Calculated properties

At the HSE06 level, N on O's site next to a vacancy of O in rutile SnO2 [P42/mnm] (charge +2, spin 1/2, about C2v symmetry, nucleus: Sn with 4 O at 1.96 to 2.04 Å and 1 N at 2.07 Å, 2.07 Å from the atom with the most spin, mean of 2 alike) (remark: the isotropic part lacks core polarization) shows a smallest-magnitude principal value of the ¹¹⁹Sn hyperfine tensor of 430 MHz, a ¹¹⁹Sn hyperfine A-tensor eigenvalue with the second-largest absolute value of 430 MHz and a principal ¹¹⁹Sn hyperfine coupling constant of largest magnitude of 462 MHz.